Computed values

RPBE gives a Mg$_{2}$SeS(112) slab [P$\bar{4}$m2] an adsorption energy of H by RPBE of 1.92 eV.
RPBE gives a FeRh$_{7}$(111) slab [Fm$\bar{3}$m] an adsorption energy of H by RPBE of -0.51 eV, an adsorption energy of S by RPBE of -2.229 eV and an adsorption energy of H less that of S by RPBE of 1.72 eV.